DFT results

Calculations on one impact of a neutral 25 eV Ar atom on clean Si(100)-p(2×2) asymmetric-dimer surface after addition of 16.9 F/nm² (incident normal to the surface, aimed at a point 0.1 Å from the highest Si atom, on a line 1.43 Å from F 0.7 Å above the top and 1.53 Å from F 0.7 Å above the top, slab at 0 K, depths below the host's highest atom, with negative values above it) with r2SCAN molecular dynamics (remark: the total energy wasn't well conserved; one trajectory, not a mean) yield a kinetic energy of the substrate at t = 1.2 fs of 0.00 eV, a kinetic energy of the substrate at t = 7.1 fs of 0.00 eV, a kinetic energy of the substrate at t = 13 fs of 0.03 eV, a kinetic energy of the substrate at t = 20.4 fs of 1.67 eV, a kinetic energy of the substrate at t = 24.6 fs of 6.52 eV and a kinetic energy of the substrate at t = 50.2 fs of 14.14 eV.